First-principles data

Sc2HfZn6 (P6/mmm), (10-10) surface, 12.9 Å film
functional: GGA-PBEsol
N(E) within ~0.2 eV of E_F: 0.822 states/eV per atom